First-principles data

crystal, symmetry, system, functional, shortest distance between the two Ir atoms [Å]
Cu₇IrAl₈O₁₆, C2/m, middle dopant pair, DFT (r2SCAN), 4.823
Fe₂₅Ir₂, I4/mmm, middle dopant pair, DFT-PBEsol, 3.444
Pd₈Al₇Ir, P1, short dopant–dopant distance, DFT (r2SCAN), 2.748